First-principles data

At the GFN1-xTB (tight binding) level, trigonal W2SSe3 (P-3m1, no. 164) shows an atomic volume of 18 Å^3/atom.